{"compound": "Ba2MnPtO6", "space_group": "P-3m1, No. 164", "method": "r²SCAN+U", "magnetic moment [μB/atom]": 0.0}
{"compound": "CrCo3Ir12", "space_group": "P4/mmm", "method": "DFT (r2SCAN)", "magnetic moment [μB/atom]": 0.1}